{"formula": "trigonal CdZn₅O₆", "sg": "P3m1, #156", "case": "Ag_Zn (site 2 of 5), 1 in every 20 substituted", "xc": "HSE06", "computed widest gap near the Fermi level [eV]": 1.231, "computed gap between filled and empty levels [eV]": 0.000, "largest spin moment on one atom [μB]": 0.268}
{"formula": "B19 MoPt", "xc": "PBEsol", "remark": "doubtful: it includes the strain energy of another functional's geometry", "energy of formation [eV per atom]": -0.3}
{"formula": "cubic Nb (columbium)", "sg": "Im3̄m, #229", "case": "(001) surface, film 6.6 angstroms in thickness", "xc": "rev-vdW-DF2", "work function [eV]": 3.8, "observed": "work function 4.02 eV (bcc, single crystal, (001) face)"}
{"formula": "trigonal WMoS₃Se", "sg": "P3m1, #156", "case": "neutral S_Mo, simulation box of 24 atoms", "xc": "PBE+D3(BJ)", "mean outward shift of the defect site's first shell of neighbours [Å]": 0.094, "largest shift of a host atom [Å]": 0.131}
{"formula": "monoclinic SnPt₄Se₁₀", "sg": "C2/m, #12", "xc": "PBE+D3(BJ)", "density of states within about 0.4 eV of the Fermi level [states/eV per atom]": 0.227}
{"formula": "molybdomenite (lead(II) selenite)", "xc": "HSE06@PBE", "computed band gap [eV]": 3.9, "observed": "band gap 3.17 eV"}
{"formula": "WMoO₆", "case": "Ta_W in a sheet, 1 in every 4 substituted", "xc": "PBE", "remark": "doubtful", "net spin moment of the cell [μB]": 0.493, "largest spin moment on one atom [μB]": 0.218}
{"formula": "PtCu4", "sg": "R-3m", "case": "(10-11) surface, 4.5 Å film", "xc": "LDA", "surface energy [J/m²]": 2.1}